Computed values

formula  space group  case  functional  remark  result
tetragonal SrMg6Al2  P4/mmm  -  rSCAN  doubtful  DOS near EF (about ±0.2 eV) 0.352 states/eV per atom
cubic MnAgCuAl  F-43m  under biaxial strain of +2% in the (001) plane, other dimensions fixed  DFT (PBEsol)  -  DOS near EF (about ±0.2 eV) 0.354 states/eV per atom; ⟨vF⟩ 7.565 10⁵ m/s; spin polarization near the Fermi level -11.39 %; maximum spin magnetic moment on a single atom 3.597 μ_B; MAE per atom (> 0 for easy axis) 0.002 meV per atom; MAE density (easy axis if positive) 0.018 MJ/m³
orthorhombic RhRu5  Cmmm  -  r2SCAN+SOC  -  DOS near EF (about ±0.2 eV) 1.011 states/eV per atom
Fe4Co2PdNi  P4mm  -  LDA (VWN)  -  DOS near EF (about ±0.2 eV) 1.011 states/eV per atom; spin polarization near the Fermi level -66.98 %; maximum spin magnetic moment on a single atom 2.756 μ_B
hexagonal Mn6BSi2  P-62m  antiferromagnetic order between adjacent (0001) planes  DFT (PBEsol)  -  DOS near EF (about ±0.2 eV) 0.794 states/eV per atom; spin polarization near the Fermi level 53.92 %; maximum spin magnetic moment on a single atom 2.011 μ_B; energy relative to the FM-initialized state 0.00 meV per Mn atom
Ba4AgP  P2/m  -  DFT (PBEsol)  -  DOS near EF (about ±0.2 eV) 1.000 states/eV per atom
trigonal BaYCu2Sn2  P-3m1  lattice parameters set to BaYCu2Pb2 values  HSE06 hybrid DFT  -  DOS near EF (about ±0.2 eV) 0.333 states/eV per atom
rhombohedral BaNbAs2  R-3m  -  optB88-vdW  -  DOS near EF (about ±0.2 eV) 0.702 states/eV per atom; ⟨vF⟩ 3.234 10⁵ m/s
tetragonal TaRu  P4/mmm  4 GPa  LAK  -  DOS near EF (about ±0.2 eV) 0.885 states/eV per atom; ⟨vF⟩ 5.061 10⁵ m/s
L10 TiIr  -  ε_[110] = +0.8%, uniaxial  r2SCAN+rVV10  -  DOS near EF (about ±0.2 eV) 0.878 states/eV per atom; ⟨vF⟩ 4.459 10⁵ m/s; strain energy 0.589 meV per atom; uniaxial stress (tension positive) 1.525 GPa
tetragonal V5Pd2  I4/mmm  lattice parameters set to Ta5Pd2 values  DFT (PBEsol)  -  DOS near EF (about ±0.2 eV) 1.258 states/eV per atom
orthorhombic Lu4Sb3Se  Pmm2  -  DFT (PBEsol)  -  DOS near EF (about ±0.2 eV) 0.325 states/eV per atom
trigonal NbMo2S3Se3  P3m1  ε_[1-100] = -1%, uniaxial  r2SCAN+rVV10  -  DOS near EF (about ±0.2 eV) 0.301 states/eV per atom
Ba2Pt3CuSn4  P-4m2  +4.5% uniaxial strain along [001], other dimensions held  HSE06 hybrid DFT  -  DOS near EF (about ±0.2 eV) 0.437 states/eV per atom; strain energy 16.52 meV per atom; uniaxial stress (tension positive) 4.567 GPa
orthorhombic tungsten tetraboride (WB4)  Immm  +3.38% shear deformation between [100] and [010]  r2SCAN meta-GGA  -  DOS near EF (about ±0.2 eV) 0.079 states/eV per atom; strain energy 9.508 meV per atom; shear stress component 10.53 GPa
Ni5Pd  P4/mmm  no spin  DFT-LDA  -  DOS near EF (about ±0.2 eV) 2.796 states/eV per atom